DFT results

Formula & Functional & Lattice parameter along the a axis [Å] \\
\hline
cubic SnSrO₃ & PBE & 4.108 \\